First-principles data

formula; space group; case; method; result
BaZnIn2Al; I-4m2, No. 119; -; r²SCAN; "unscreened intraband plasma energy 4.50 eV; minimum Drude plasma frequency over polarization directions 3.66 eV; lowest plasmon frequency 11.00 eV; −Re(ε)/Im(ε) at a wavelength of 633 nm 0.04; absorptance averaged over the solar spectrum in the opaque limit 41 %; daylight transmittance of a 10 nm film 19 %"
Sr2PdGe; Amm2, No. 38; -; r²SCAN; bulk resistivity times mean free path along the axis where the product is largest 90.7 ×10⁻¹⁶ Ω m²
Hf2Rh5GaB2; P4/mbm, No. 127; -; r²SCAN; "average Bader volume per Hf atom 12.2 Å^3; average Bader volume per Rh atom 16.2 Å^3; average Bader volume per Ga atom 12.3 Å^3; average Bader volume per B atom 7.7 Å^3"
YBi(AsO4)2; I-4m2; -; r2SCAN with spin–orbit coupling; "spin splitting ΔE_VB 0.00 meV; spin-splitting energy ΔE (CB) 560 meV"
Na3PrCl6; R3, No. 146; -; r2SCAN+rVV10; electron effective mass 4.50 m_e
C12H9BrClN3O4; P-1; -; r2SCAN+rVV10; "average Bader volume per C atom 9.6 Å^3; average Bader volume per H atom 4.5 Å^3; average Bader volume per O atom 17.0 Å^3; average Bader volume per N atom 12.6 Å^3; average Bader volume per Br atom 34.5 Å^3; average Bader volume per Cl atom 29.9 Å^3"
Ba2HfTe2S2; I4/mmm, No. 139; -; r2SCAN+rVV10; electron effective mass 0.30 m_e
ZnMnO3; R-3, No. 148; -; r2SCAN+U shifted to the HSE06 gap; "ordinary index n_o at 589 nm (E ⊥ c) 2.59; index of refraction for c-polarized light (589 nm) 2.48"
C3H9AsN6O4; P-1, No. 2; -; r2SCAN+rVV10; "electron mass 8° off the a-axis 0.79 m_e; effective electron mass at 9° to the b* axis 1.2 m_e; effective mass of electrons at an angle of 4° to the normal of the ab plane 3.0 m_e"
Cu6Zn3As4S12; R3; -; r²SCAN; incompressibility 69 GPa
LaYCu4Sn4; P4mm; -; r²SCAN; "V_zz(La) 5.44 ×10²¹ V/m²; η_Q(La) 0.00; La quadrupolar coupling constant C_Q (absolute value) 27.1 MHz; highest ν_NQR(La) 5.81 MHz; V_zz(Y) 1.79 ×10²¹ V/m²; η_Q(Y) 0.00"
Am5Ru2O12; C2/m, No. 12; Ru-99 Moessbauer spectrometry; r²SCAN; "Ru Mössbauer isomer shift with respect to ruthenium metal -0.33 mm/s; Ru Mössbauer quadrupole coupling constant e²qQ 0.30 mm/s; V_zz(Ru) 3.88 ×10²¹ V/m²; η_Q(Ru) 0.52"
Gd6RuSi2S14; P3; -; r²SCAN; formation enthalpy -1.8 eV atom⁻¹
Ca2TiRh5Si2; P4/mbm, No. 127; -; r²SCAN; "average Bader volume per Ca atom 11.9 Å^3; average Bader volume per Ti atom 10.6 Å^3; average Bader volume per Rh atom 20.8 Å^3; average Bader volume per Si atom 10.8 Å^3"
La2Zn15Al2; R-3m, No. 166; -; r²SCAN; "mean net atomic charge of La from Bader analysis 1.36 e; mean net atomic charge of Zn from Bader analysis -0.23 e; mean net atomic charge of Al from Bader analysis 0.35 e"
Fe2Pd4Pt3; C2/m, No. 12; -; r²SCAN; "bulk resistivity times mean free path along the axis where the product is largest 15.0 ×10⁻¹⁶ Ω m²; current spin polarization 47 %"
Ba2Eu3Cu2Mn2O12; I4/mmm, No. 139; -; r2SCAN+U; "shear modulus μ 76.0 GPa; Young's modulus (Y) 192 GPa; Poisson ratio (ν) 0.27; mass density 7.27 g/cm3; bulk modulus of elasticity 133 GPa; universal elastic anisotropy (A_U) 0.22"
AcRuPN; P4/nmm, No. 129; -; r²SCAN; formation enthalpy -1.3 eV atom⁻¹
LiSbPo2; C2/c, No. 15; Sb-121 Moessbauer spectrometry; r2SCAN+rVV10; "Sb Mössbauer shift δ (w.r.t. InSb) -4.51 mm/s; Sb Mössbauer quadrupole coupling constant e²qQ -4.33 mm/s; V_zz(Sb) 9.89 ×10²¹ V/m²; η_Q(Sb) 0.41"
Sr6MnN5; P63/mcm, No. 193; -; r²SCAN; valence-band separation E_v1 − E_v2 within the VBM spin channel 0.00 eV
Ba2SrYS4; P2/m, No. 10; -; r2SCAN+rVV10; bulk resistivity times mean free path along the axis where the product is largest 35.4 ×10⁻¹⁶ Ω m²
CuFe2(PO4)3; R-3c, No. 167; -; r2SCAN+U; "distance between the nearest phosphorus and oxygen atoms 1.51 Å; distance between the nearest iron and oxygen atoms 1.91 Å; distance between the nearest copper and oxygen atoms 2.09 Å"
Ta3Mn2Fe; P4/mmm, No. 123; -; r²SCAN; "11 component of the elastic stiffness tensor in Voigt notation 441 GPa; 12 component of the elastic stiffness tensor in Voigt notation 135 GPa; 13 component of the elastic stiffness tensor in Voigt notation 154 GPa; 33 component of the elastic stiffness tensor in Voigt notation 404 GPa; 44 component of the elastic stiffness tensor in Voigt notation 93.5 GPa; 66 component of the elastic stiffness tensor in Voigt notation 87.0 GPa"
Y6Zn5Ga; Cmmm; -; r²SCAN; formation enthalpy -0.4 eV atom⁻¹